| Compound | System | Theory | Remark | Result |
|---|---|---|---|---|
| SiCl2F adsorbed on Si-terminated C49-TiSi2(021) (axes a < c < b) | - | rev-vdW-DF2 | this method missed its lab check | energy of formation from HF(g), SiH$_4$(g), HCl(g) and H$_2$(g) -3.62 eV |
| NH$_2$N/β-Mo$_2$N(001) (mixed Mo/N termination) | - | rev-vdW-DF2 | this method missed its lab check | formation energy w.r.t. NH$_3$(g) + H$_2$(g) 0.25 eV |
| amorphous InGaZnO$_4$ with one O atom replaced by Cl | at an O site originally bonded to Ga at 1.83 Å, Ga at 1.85 Å, Zn at 1.96 Å, Fermi level at the conduction band minimum, against ½Cl2 and ½O2 | HSE | a learned potential made the glass; not checked against measurements; one site in one model; the ion has left its site, so it's more like an interstitial near a neutral vacancy | formation energy of the defect in the -1 charge state 3.50 eV |
| adsorbed CH on Ru(10$\bar{1}$1) | - | rev-vdW-DF2 | this method missed its lab check | formation energy w.r.t. CH$_4$(g) + H$_2$(g) -0.05 eV |
| one added water molecule (whole or as two hydroxyls) in amorphous In-Zn oxide (In:Zn = 5:1) | at a site beside a void where it rests at charge 0 as two hydroxyls, with O bonded to In at 2.12 Å, In at 2.12 Å, In at 2.19 Å, and O bonded to Zn at 2.13 Å, Zn at 2.15 Å, In at 2.16 Å, Fermi level at the conduction band minimum, against water vapour | DD-PBE0 | a learned potential made the glass; not checked against measurements, and a related check on crystals missed; without dispersion; one site in one model | formation energy of the defect in the 0 charge state -1.54 eV |
| substitutional Cl at the O site in a-InGaZnO with In:Ga:Zn = 1:1:2 | at an O site originally bonded to Zn at 1.94 Å, Zn at 2.00 Å, In at 2.12 Å, Ga at 2.14 Å, Fermi level at the conduction band minimum, against ½Cl2 and ½O2 | r²SCAN | a learned potential made the glass; not checked against measurements; one site in one model; includes a lasting rearrangement of the glass | formation energy of the defect in the -1 charge state 3.33 eV |
| SiCl2N(CH3)2 adsorbed on Co/Si-terminated CoSi2(110) | - | optB88-vdW//rev-vdW-DF2 | the same calculation in rev-vdW-DF2 missed its lab check | formation energy referenced to gas-phase CH$_4$, NH$_3$, SiH$_4$, HCl and H$_2$ -1.80 eV |
| H interstitial near the interface of pseudomorphic Al$_{0.25}$Ga$_{0.75}$N with GaN(0001) | 2.5 Å into the Al0.25Ga0.75N from interface 1, the Ga face, (0001), of GaN against Al0.25Ga0.75N, bonded to 1 Ga + 1 N at charge +1, bonded to 1 Al + 2 Ga at charge -1, Fermi level at the VBM of GaN, against H2 molecules | HISS | one site in one model; not checked against measurements | formation energy, charge state 0 3.11 eV; formation energy, charge state -1 5.46 eV |
| adsorbed HCO on Rh(111) | - | r²SCAN+rVV10//rev-vdW-DF2 | the same calculation in rev-vdW-DF2 missed its lab check; some starts fell apart, so it may be short-lived; the slab's lower magnetic state isn't used | ΔE$_{form}$ with CH$_4$, H$_2$O and H$_2$ gases as the energy reference 1.28 eV |
| adsorbed CCHCCHC on Co(0001) | - | RPBE//rev-vdW-DF2 | the same calculation in rev-vdW-DF2 missed its lab check | formation energy w.r.t. CH$_4$(g) + H$_2$(g) 8.16 eV |
| adsorbed Mo(CO) on Mo(111) | - | optB88-vdW//rev-vdW-DF2 | the same calculation in rev-vdW-DF2 missed its lab check | formation energy taking Mo(s), CH$_4$(g), H$_2$O(g) and H$_2$(g) as the reference states 1.14 eV |
| SiH3 adsorbed on Co/Si-terminated CoSi(100) | - | rev-vdW-DF2 | this method missed its lab check | formation energy w.r.t. SiH$_4$(g) + H$_2$(g) -1.21 eV |
| vacant O site near the interface of SiO$_2$ on Si$_3$N$_4$ | 5.2 Å into the amorphous SiO2 from interface 2, at a site bonded to 2 Si, Fermi level at the VBM of amorphous Si3N4, against O2 molecules | HISS | one site in one model; not converged with the cell's size; not checked against measurements | formation energy, charge state +2 3.89 eV |
| RuI$_2$ on Al-terminated RuAl(100) | - | optB88-vdW//rev-vdW-DF2 | the same calculation in rev-vdW-DF2 missed its lab check | formation energy relative to Ru(s), HI(g) and H$_2$(g) -2.74 eV |
| Sc(acac) adsorbed on Al/Sc-terminated Al3Sc(111) | acac: acetylacetonate | rev-vdW-DF2 | this method missed its lab check | formation energy taking Sc(s), CH$_4$(g), H$_2$O(g) and H$_2$(g) as the reference states 1.99 eV |
| CH$_3$CO adsorbed on CoAl(110) exposing both Al and Co atoms | - | rev-vdW-DF2 | this method missed its lab check | ΔE$_{form}$ with CH$_4$, H$_2$O and H$_2$ gases as the energy reference 1.17 eV |
| chlorine interstitial defect in a-In-Zn-O, In/Zn = 1/1 | at a site where it rests at charge -1 as a chloride ion, with Cl bonded to Zn at 2.33 Å, Zn at 2.61 Å, Zn at 2.72 Å, Fermi level at the conduction band minimum, against ½Cl2 | r²SCAN | a learned potential made the glass; not checked against measurements; one site in one model | formation energy of the defect in the -1 charge state -0.53 eV |
| Mo((CH3)3CN)2(CH3NCH2)(N(CH3)2) adsorbed on Si-terminated hexagonal MoSi2(10-11) | - | RPBE//rev-vdW-DF2 | the same calculation in rev-vdW-DF2 missed its lab check | formation energy taking Mo(s), CH$_4$(g), NH$_3$(g) and H$_2$(g) as the reference states 13.81 eV |
| O vacancy near the interface of HfO$_2$/SiO$_2$ on the (001) surface of Si | 2.7 Å into the amorphous HfO2 from interface 2, the first interface of SiO2 with HfO2, at a site bonded to 3 Hf, Fermi level at the VBM of Si, against O2 molecules | HSE | one site in one model; a lower structure may be missing; not checked against measurements | formation energy, charge state +2 5.15 eV |
| CHCHCH adsorbed on TiN(100) exposing both N and Ti atoms | - | RPBE//rev-vdW-DF2 | the same calculation in rev-vdW-DF2 missed its lab check | formation energy w.r.t. CH$_4$(g) + H$_2$(g) 5.47 eV |
| substitutional N at the O site in a-InGaZnO with In:Ga:Zn = 2:1:2 | at an O site originally bonded to Ga at 1.78 Å, Ga at 1.91 Å, In at 2.15 Å, Fermi level at the conduction band minimum, against ½N2 and ½O2 | r²SCAN | a learned potential made the glass; not checked against measurements, and a related check on crystals missed; a single hole may be bound too weakly; one site in one model | formation energy of the defect in the 0 charge state 4.82 eV |
| CH$_2$C(CH)CH$_2$* on the N-terminated ε-TaN(10$\bar{1}$1) surface | - | r²SCAN+rVV10//rev-vdW-DF2 | the same calculation in rev-vdW-DF2 missed its lab check | formation energy w.r.t. CH$_4$(g) + H$_2$(g) 2.77 eV |
| atomic Al adsorbed on Al/Ni-terminated NiAl(110) precovered with 10.7 O per nm² | 0.94 nm² cell | RPBE//rev-vdW-DF2 | the same calculation in rev-vdW-DF2 missed its lab check on clean surfaces | formation energy relative to the Al bulk phase -0.93 eV; change in E$_{ads}$ with respect to the pristine surface (positive = less strongly bound) -1.26 eV |
| CH$_2$OH on Si-terminated Mo$_3$Si(110) | - | rev-vdW-DF2 | this method missed its lab check | ΔE$_{form}$ with CH$_4$, H$_2$O and H$_2$ gases as the energy reference 0.86 eV |